First-principles data

With r²SCAN, we obtain for Pb6S2SeTe3(010) surface (space group C2/m, monoclinic) (film 13.2 angstroms in thickness) an average nearest-neighbor distance of 2.875 Å, a film thickness (nucleus to nucleus) of 11.59 Å and a shortest interatomic distance d_min of 2.775 Å. Calculations on the (001) surface of MgFe4Sn6 (space group I-42m) (9.5 Å film) with r²SCAN yield an average nearest-neighbor distance of 2.619 Å, a film thickness (nucleus to nucleus) of 9.475 Å and a shortest interatomic distance d_min of 2.396 Å. Calculations on Ga2CuPdBa(110) surface (space group P4/nmm, tetragonal) (film 4.4 angstroms in thickness) with r²SCAN yield an average nearest-neighbor distance of 2.591 Å, a film thickness (nucleus to nucleus) of 2.820 Å and a shortest interatomic distance d_min of 2.441 Å. With r²SCAN, we obtain for the (100) surface of Pt4CuAl3 (space group Fmmm) (9.9 Å film) an average nearest-neighbor distance of 2.570 Å, a film thickness (nucleus to nucleus) of 8.491 Å and a shortest interatomic distance d_min of 2.447 Å. With r²SCAN, we obtain for the (010) surface of ScZr2In3 (space group Cmmm) (13.3 Å film) an average nearest-neighbor distance of 3.108 Å, a film thickness (nucleus to nucleus) of 11.41 Å and a shortest interatomic distance d_min of 3.079 Å. Calculations on a (110)-oriented film of Ir8V (around 11 Å thick, {100} surface in the parent cubic setting, substitutional Co on the outermost Ir sites) with GGA-PBEsol yield an average nearest-neighbor distance of 2.500 Å, a geometric thickness (center to center of the outermost atoms) of 8.907 Å and a minimum distance d_min from a substitution site to any atom in the rest of the slab of 2.433 Å. Calculations on ordered Ga0.5Al0.5N(010) surface (space group Pna21, orthorhombic) (film 12.6 angstroms in thickness) with r²SCAN yield an average nearest-neighbor distance of 1.867 Å, a film thickness (nucleus to nucleus) of 11.06 Å and a shortest interatomic distance d_min of 1.781 Å. Calculations on SnAlMn4C2(11-20) surface (space group P-6m2, hexagonal) (film 4.4 angstroms in thickness) with GGA-PBEsol (remark: not the ground state) yield an average nearest-neighbor distance of 2.066 Å, a film thickness (nucleus to nucleus) of 3.319 Å and a shortest interatomic distance d_min of 1.840 Å. Calculations on NiTiMg(100) surface (space group P4/nmm, tetragonal) (film 4.5 angstroms in thickness) with r²SCAN yield an average nearest-neighbor distance of 2.562 Å, a film thickness (nucleus to nucleus) of 3.341 Å and a shortest interatomic distance d_min of 2.396 Å. With GGA-PBEsol, we obtain for the (0001) surface of TaCo2Ni (space group R-3m) (12.3 Å film) an average nearest-neighbor distance of 2.483 Å, a film thickness (nucleus to nucleus) of 10.28 Å and a shortest interatomic distance d_min of 2.420 Å. With GGA-PBEsol, we obtain for a (10-10)-oriented film of SnIn2Rh2 (thickness ≈ 8 Å, indices referred to the ordered cell, Ga substituted for the outermost In) an average nearest-neighbor distance of 2.517 Å, a geometric thickness (center to center of the outermost atoms) of 5.940 Å and a minimum distance d_min from a substitution site to any atom in the rest of the slab of 2.425 Å. Calculations on a two-dimensional structure of NbZr3Se8 (space group R-3m, rhombohedral) (number of layers: 1) with r2SCAN+D3(BJ) yield an average nearest-neighbor distance of 2.647 Å, a geometric thickness (center to center of the outermost atoms) of 3.216 Å and a cell parameter a of 7.424 Å. Calculations on NbZr2CN2(001) surface (space group I4/mmm, tetragonal) (film 13.7 angstroms in thickness) with r²SCAN yield an average nearest-neighbor distance of 2.228 Å, a film thickness (nucleus to nucleus) of 11.55 Å and a shortest interatomic distance d_min of 2.143 Å. With GGA-PBEsol, we obtain for Pd2PrSi2(100) surface (space group I4/mmm, tetragonal) (film 4.1 angstroms in thickness) (remark: not the ground state) an average nearest-neighbor distance of 2.487 Å, a film thickness (nucleus to nucleus) of 2.309 Å and a shortest interatomic distance d_min of 2.382 Å. With r2SCAN+D3(BJ), we obtain for a two-dimensional structure of ordered PtS0.5Se1.5 (space group P21/m, monoclinic) (number of layers: 1) an average nearest-neighbor distance of 2.446 Å, a geometric thickness (center to center of the outermost atoms) of 2.722 Å, a cell parameter a of 6.311 Å and a b-axis length of 7.284 Å. Calculations on InAg3(100) surface (space group I4/mmm, tetragonal) (film 6.2 angstroms in thickness) with GGA-PBEsol yield an average nearest-neighbor distance of 2.872 Å, a film thickness (nucleus to nucleus) of 4.445 Å and a shortest interatomic distance d_min of 2.844 Å.